{"formula": "rutile SnO2", "sg": "P42/mnm", "case": "Fe on Sn's site, charge -1, 5 unpaired electrons", "xc": "GGA-PBEsol", "minimum principal value of the onsite force-constant tensor Φii of the iron atom [eV/Å²]": 8.8, "intermediate principal value of the onsite force-constant tensor Φii of the iron atom [eV/Å²]": 10.3, "largest eigenvalue of the on-site force-constant matrix of Fe [eV/Å²]": 15.7}